First-principles data

hybrid DFT (HSE06) run on Li2NaInCl6 (#146), -1.6% equibiaxial strain in (10-10) finished: lattice parameter c = 17.80 Å, D_calc = 2.754 g/cc, average nearest-neighbor distance = 2.508 Å, minimum first-shell distance around Na = 2.690 Å, maximum first-shell bond length around sodium = 2.908 Å, strain along the (10-10) plane normal = 1.390 %
PBEsol+SOC run on Ba2PtSe (#166) finished: computed minimum direct band gap = 1.177 eV